DFT results

## InAc<sub>3</sub>S<sub>6</sub>(221) slab (#36)
r2SCAN+rVV10 results
specific surface energy: 0.7 J m⁻²

## Ga<sub>3</sub>Zn<sub>9</sub>Mo<sub>2</sub>(10-10) slab (#164)
r²SCAN results
specific surface energy: 1.4 J m⁻²

## La<sub>3</sub>SbO<sub>7</sub>(110) slab (#63)
r²SCAN results
specific surface energy: 1.1 J m⁻²

## Mn<sub>5</sub>La<sub>5</sub>O<sub>16</sub>(011) slab (#1)
r²SCAN results
specific surface energy: 1.3 J m⁻²

## delta′-strontium metasilicate(001) slab
r²SCAN results
specific surface energy: 0.8 J m⁻²

## Ni4Nb2O9 (Pbcn), (101) surface
r²SCAN results
specific surface energy: 1.3 J m⁻²

## AuCu<sub>2</sub>(010) slab (#63)
r²SCAN results
specific surface energy: 1.2 J m⁻²

## Sn<sub>2</sub>Cd<sub>2</sub>As<sub>3</sub>P(100) slab (#5)
r2SCAN+rVV10 results
specific surface energy: 0.8 J m⁻²

## rock-salt InAs (Fm-3m), (210) surface
r2SCAN+rVV10 results
specific surface energy: 0.7 J m⁻²
measured: InAs (F-43m): surface energy = 0.43 J/m² (single crystal, (110) face, indentation)

## Ga<sub>2</sub>Th<sub>3</sub>(100) slab (#127)
r²SCAN results
specific surface energy: 1.3 J m⁻²

## Nb<sub>6</sub>C<sub>5</sub>(210) slab (#47)
r²SCAN results
specific surface energy: 2.2 J m⁻²

## SnInTe(0001) slab (#166)
r2SCAN+rVV10 results
specific surface energy: 0.1 J m⁻²

## Ca2MnF6 (P-3m1), (01-11) surface
r2SCAN+U results
specific surface energy: 0.5 J m⁻²

## BiK<sub>3</sub>Te<sub>3</sub>(210) slab (#198)
r²SCAN results
specific surface energy: 0.2 J m⁻²

## Zr2Nb2Pt (I4/mmm), (110) surface
r2SCAN+rVV10 results
specific surface energy: 2.2 J m⁻²

## Cu<sub>4</sub>ThLi(311) slab (#216)
r²SCAN results
specific surface energy: 1.4 J m⁻²